{"compound": "monoclinic (P21/c) ZrO2 with Al on 12.5% of the cation sites and W on 6.25% of the cation sites", "system": "stress-free, one quasi-random Zr26Al4W2O64 cell", "method": "r2SCAN+rVV10", "remark": "not checked against measurements", "shortest edge of the pseudocubic cell [Å]": 5.089, "middle edge of the pseudocubic cell [Å]": 5.099, "longest edge of the pseudocubic cell [Å]": 5.339}